(11-20) trigonal ZnHgSSe surface (space group #156), 10.1 Å film / PBEsol / electron affinity (EA): 4.47 eV
Zn2HgSeTe2 (space group P3m1), neutral Zn-on-Hg antisite, 24-atom cell / HSEsol / computed max. energy gap near E_F: 0.740 eV / computed energy gap between occupied and unoccupied states: 0.740 eV